Computed values

| crystal | space group | system | theory | remark | result |
|---|---|---|---|---|---|
| hydroxylated monoclinic HfO2(-111) with 2.3 terminal and 2.3 bridging OH/nm² | - | reaction O-H* + O-HfBr3* → (O)2HfBr2* + HBr (later ligand exchange; following O-H* + HfBr4 → O-HfBr3* + HBr; the grafted Hf is bonded to two O and one OH of the surface), 1.31 nm² supercell | transition-state theory on r2SCAN+rVV10 | this method missed its lab check on barriers; a lower path may exist; other bonds change too; the products lie above the transition state; the saddle may be that of another motion | log10 of the rate constant of crossing the barrier in s⁻¹ (100 °C) -12.6; log10 of the rate constant of crossing the barrier in s⁻¹ (200 °C) -7.1; log10 of the rate constant of crossing the barrier in s⁻¹ (300 °C) -3.5; log10 of the rate constant of crossing the barrier in s⁻¹ (400 °C) -1.0 |
| Si(100)-(2×1), with one F on each dimer atom | - | etch step (*Si)2(*SiF)Si• + HBr(g) → (*Si)2(*SiF)SiBr + H(g) (the dangling bond taking Br from HBr), 1.18 nm² cell | HSE06-D3(BJ)//r2SCAN+rVV10 with a CCSD(T) cluster correction | not checked against measurements | adsorption energy before reaction (negative if bound) -0.29 eV; reaction energy (from the separated reactants to the separated products) 0.30 eV; reaction energy (from the separated reactants to the adsorbed products, before desorption) 0.29 eV; desorption energy of the gaseous product 0.01 eV |
| hydroxylated wurtzite ZnO(10-10), with 3.0 terminal OH, 3.0 bridging OH and 3.0 H2O per nm² | - | reaction O-H* + TiCl4 → O-TiCl3* + HCl (first ligand exchange), 1.34 nm² supercell | rev-vdW-DF2//r2SCAN+rVV10 | r2SCAN+rVV10 missed its lab check on barriers; a lower path may exist; other bonds change too | activation barrier (from the adsorbed state) 0.81 eV; transition-state energy (relative to the separated reactants) -0.36 eV; reverse barrier (from the adsorbed products) 0.68 eV; overall barrier (largest rise from any state to a later one, desorption included) 0.81 eV |
| Rh | Fm-3m | freestanding 0.95 nm thick membrane with (100) surface orientation, made, 5 monolayers | PBEsol + non-self-consistent spin-orbit coupling on rescaled r2SCAN geometries | - | density of states at the Fermi level 1.40 states/(eV atom) |